First-principles data

orthorhombic Nb1 Ni1 Ti1 in Ima2; PBEsol; volume: 14.7 Å³/atom
orthorhombic CsTaO3 (cesium metatantalate) in Cmmm; B3LYP; computed band gap: 3.79 eV
orthorhombic Ag1 Pt3 in Pmmm; r2SCAN-L; computed band gap: 0.00 eV
Ruddlesden–Popper Sr4Ti3O10; PBEsol; volume: 12.4 Å³/atom
trigonal ordered LiTaSe0.5S1.5 in P3m1, uniaxial [1-100] strain of -1.5%; HSE06; computed smallest direct gap: 1.837 eV
hexagonal Al3 Co1 Mg2 in P6_3/mmc; PBEsol; volume: 16.0 Å³/atom
monoclinic ordered Hg0.5Zn0.5Se0.5S0.5 in Cc, uniaxial [010] strain of +1.2%; r2SCAN; lowest optical phonon at the zone centre (negative if imaginary): 32.51 cm⁻¹
monoclinic B2 In1 N6 Sc2 Y1 in Cm; r2SCAN (remark: without LO-TO splitting); top optical phonon: 1400 cm-1
tetragonal Cu2 Ga1 Ti1 in P4/mmm; PBEsol (remark: without LO-TO splitting); top optical phonon: 280 cm-1
NaS in R3m; GW (G₀W₀@HSE06); computed smallest direct gap: 3.591 eV
Sr2Al2Si2P5N in P1; PBEsol (remark: doubtful: the cell and its end members may not have kept one structure); energy of mixing from SrAlSiN3 and SrAlSiP3 in the P21 structure: 23.83 meV/atom
orthorhombic Ag1 Al2 Cu2 Pt3 in Fmmm; PET-MAD-S 1.6 (machine-learned potential) (remark: doubtful: the cell and its end members may not have kept one structure); energy of mixing from Pt2CuAl and Ag2CuAl in the P4/mmm structure: -2.173 meV/atom
Mo4S7Te in R3m; PET-OMat-S (machine-learned potential); volume: 19.6 Å³/atom
cubic Hf3 In1 in Pm-3n; PBEsol (remark: without LO-TO splitting); top optical phonon: 209 cm-1
CaCo3SnGe in P-6m2; PBEsol; density of states within about 0.2 eV of the Fermi level: 0.972 states/eV per atom; shear modulus (Hill average): 70.19 GPa; Young's modulus (Hill average): 177.4 GPa; elastic constant C11: 183.0 GPa; elastic constant C12: 62.05 GPa; elastic constant C13: 101.4 GPa
orthorhombic Ag1 Cu2 in Cmcm; LDA; volume: 12.7 Å³/atom